DFT results

| formula | space group | method | result |
|---|---|---|---|
| triclinic AgHg$_5$O$_6$ | No. 2 | r²SCAN+rVV10 shifted to the HSE06 gap | theoretical onset–gap separation (E$_{onset}$ − E$_{gap}$) 0.28 eV; photon energy at which the direct absorption coefficient reaches 10 μm⁻¹ 1.73 eV; α at 589 nm (direct transitions only) 5.2 per μm; η$_{max}$ of an ideal 0.5 μm thick solar cell (direct transitions only) 23.5 % |
| hexagonal Y$_9$Mg$_4$Ru | No. 194 | r2SCAN | N_4d(E$_F$) of Y in states/(eV·Y atom) 0.94; N_4d(E$_F$) of Ru in states/(eV·Ru atom) 0.25 |
| Rb2CuNiCl6 | I4/mmm | r²SCAN+U | V/N 23.9 A^3/atom |
| orthorhombic NbRhB$_3$ | No. 63 | r2SCAN | average volume of niobium atoms by Bader partitioning 11.2 Å3; average volume of rhodium atoms by Bader partitioning 13.2 Å3; average volume of boron atoms by Bader partitioning 7.6 Å3 |
| monoclinic Fr$_4$P$_2$S$_6$ | No. 12 | r²SCAN+rVV10 | heat of formation -1.04 eV/atom |
| rhombohedral Ba$_8$Te$_4$Se$_3$S | No. 166 | r²SCAN+rVV10 shifted to the HSE06 gap | refractive index n (λ → ∞) 2.27; electronic dielectric constant 5.15; 589 nm refractive index 2.45; birefringence in the long-wavelength limit 0.006; birefringence at 589 nm 0.002; photon energy at which the direct absorption coefficient reaches 1 μm⁻¹ 2.70 eV |
| tetragonal Mg$_3$AuZn$_2$ | No. 123 | r2SCAN | plasma frequency 7.85 eV; RMS Fermi velocity 12.1 ×10⁵ m/s; ρλ 10.1 ×10⁻¹⁶ Ω m²; lowest Drude plasma frequency 7.42 eV; max. plasma freq. 8.06 eV; ρλ product along the best axis 9.63 ×10⁻¹⁶ Ω m² |
| W3MoTe4Se4 | P3m1 | r²SCAN+rVV10 | hole effective mass in the ab plane 0.60 m_0 |
| rhombohedral ordered HgTe$_{0.75}$S$_{0.25}$ | No. 160 | r²SCAN+rVV10 | 450 nm reflectance 33 %; 550 nm reflectance 37 %; 633 nm reflectance 38 %; 650 nm reflectance 37 % |
| tetragonal TiCo$_5$Ga$_4$ | No. 123 | r2SCAN | n(Ti 3d) per atom summed over filled states 2.9; normalized first moment of the occupied Ti 3d projected density of states about E$_F$ -2.79 eV; n(Co 3d) per atom summed over filled states 7.9; normalized first moment of the occupied Co 3d projected density of states about E$_F$ -2.12 eV; n(Ga 4s) per atom summed over filled states 1.1; normalized first moment of the occupied Ga 4s projected density of states about E$_F$ -7.75 eV |
| orthorhombic Sr$_3$Ga$_2$SnSi | No. 44 | r2SCAN | elastic tensor component C$_{44}$ 24.8 GPa; elastic tensor component C$_{55}$ 30.6 GPa; elastic tensor component C$_{66}$ 36.1 GPa |
| orthorhombic La$_3$Zn$_3$Al$_2$ | No. 63 | r2SCAN | V/N 24.1 A^3/atom |
| Au2Sb | C2/m | r2SCAN | heat of formation 0.02 eV/atom |
| rhombohedral GdBe$_3$As$_3$ | No. 148 | r2SCAN | hole effective mass in the ab plane 0.29 m_0; effective hole mass along the crystallographic c axis 0.63 m_0 |
| orthorhombic SCl$_2$ | No. 19 | r²SCAN+rVV10 | average volume of sulfur atoms by Bader partitioning 21.3 Å3; average volume of chlorine atoms by Bader partitioning 27.1 Å3 |
| V4CrRu5 | P4/mmm | r2SCAN | V$_{zz}$(Cr) 0.07 ×10²¹ V/m²; EFG asymmetry parameter η at the Cr site 0.00; Cr quadrupolar coupling constant C$_Q$ (absolute value) 0.272 MHz; highest NQR transition frequency for Cr 0.136 MHz |
| tetragonal CaPd$_9$Sn$_2$ | No. 123 | r2SCAN | unscreened Drude plasma frequency ħω_p 2.98 eV; minimum unscreened ħω_p over polarizations 2.79 eV; Q$_{LSP}$ (−ε′/ε″) at 633 nm 0.31; α$_s$ (opaque sample) 38 %; daylight transmittance of a 10 nm film 20 %; width of the hyperbolic frequency range 0.00 eV |
| orthorhombic Y$_2$Ni$_2$Sn | No. 71 | r2SCAN | D(E$_F$) with spin-orbit interaction 0.67 per eV per atom |
| monoclinic Cs$_2$ThPu$_3$O$_{12}$ | No. 12 | r2SCAN | total spin magnetic moment with spin-orbit coupling 5.62 μB per formula unit |
| Li3V(HPO4)(PO4)(OH) | C2/m | r²SCAN+U | d$_{NN}$(H–O) 0.97 angstrom; d$_{NN}$(P–O) 1.51 angstrom; d$_{NN}$(Li–O) 1.83 angstrom; d$_{NN}$(V–O) 1.98 angstrom |
| tetragonal NbCuGa$_2$ | No. 123 | r2SCAN | Bader partial charge averaged over Nb sites 0.82 e; Bader partial charge averaged over Cu sites -0.37 e; Bader partial charge averaged over Ga sites -0.23 e |
| K2TeI6 | P21/c | r²SCAN shifted to the HSE06 gap + spin-orbit coupling | theoretical onset–gap separation (E$_{onset}$ − E$_{gap}$) 0.13 eV; photon energy at which the direct absorption coefficient reaches 10 μm⁻¹ 2.23 eV; α at 589 nm (direct transitions only) 2.2 per μm; η$_{max}$ of an ideal 0.5 μm thick solar cell (direct transitions only) 20.2 % |
| orthorhombic Y$_3$RuGe$_2$ | No. 62 | r2SCAN | average volume of yttrium atoms by Bader partitioning 17.2 Å3; average volume of ruthenium atoms by Bader partitioning 24.9 Å3; average volume of germanium atoms by Bader partitioning 30.8 Å3 |
| triclinic K$_2$PbSi$_4$O$_{10}$ | No. 2 | r2SCAN | convex hull distance ΔE$_{hull}$ 0.0 meV atom⁻¹; energy of cohesion 5.73 eV/atom; ρ 3.57 g/cm^3; energy of formation including the spin-orbit interaction -2.681 eV/atom |
| rhombohedral FrCmPo$_2$ | No. 166 | r²SCAN+rVV10 | Bader partial charge averaged over Fr sites 0.74 e; Bader partial charge averaged over Cm sites 1.59 e; Bader partial charge averaged over Po sites -1.16 e |
| cubic MgGaBi | No. 216 | r²SCAN+rVV10 | average volume of magnesium atoms by Bader partitioning 7.1 Å3; average volume of gallium atoms by Bader partitioning 27.8 Å3; average volume of bismuth atoms by Bader partitioning 44.0 Å3 |
| tetragonal PtCu$_4$Au$_4$ | No. 139 | r2SCAN | plasma frequency 6.18 eV; RMS Fermi velocity 8.90 ×10⁵ m/s; ρλ 12.1 ×10⁻¹⁶ Ω m²; lowest Drude plasma frequency 6.16 eV; max. plasma freq. 6.21 eV; ρλ product along the best axis 11.7 ×10⁻¹⁶ Ω m² |
| orthorhombic La$_2$NiGe$_3$ | No. 25 | r2SCAN | unscreened Drude plasma frequency ħω_p 2.30 eV; minimum unscreened ħω_p over polarizations 2.22 eV; lowest plasmon energy ħω_pl 13.71 eV; α$_s$ (opaque sample) 48 %; daylight transmittance of a 10 nm film 28 %; width of the hyperbolic frequency range 0.00 eV |
| trigonal Rb$_2$Pa(PO$_4$)$_2$ | No. 147 | HSE06 | theoretical smallest direct gap 3.16 eV |
| orthorhombic Zr$_3$AlB$_4$ | No. 47 | r2SCAN | average interband ε₂ between 800 and 2500 nm 30 |
| orthorhombic Ca$_2$AgSi$_3$ | No. 70 | r2SCAN | L* value 71; CIE a* -1; CIELAB b* -4; C* (CIELAB color) 4 |
| V2CSe2 | R-3m | r²SCAN+rVV10 | σ$_{abs}$/V for a small spherical nanoparticle in water at λ = 400–700 nm 11 μm²/μm³; σ$_{abs}$/V for a small spherical nanoparticle in water at λ = 700–1350 nm 4.9 μm²/μm³ |